Formula  Space group  Case  Method  Surface formation energy [J m-2]
SrZnIn2Sn  I4mm  (100) surface, 9.5 Å film  PBEsol  0.60